Computed values

* O atom adsorbed on Ru(0001) at a CO precoverage of 9.8 nm⁻², cell cross-section 1.02 nm^2: rev-vdW-DF2 closest O(ads)–Ru(surf) contact 1.98 Å
* iPrOH adsorbed on bare RuO2(110), adsorbed as the whole molecule, 0.85 per square nanometre: vdW-DF2 shortest bond length between an O atom of the adsorbate and an Ru atom of the surface 2.21 Å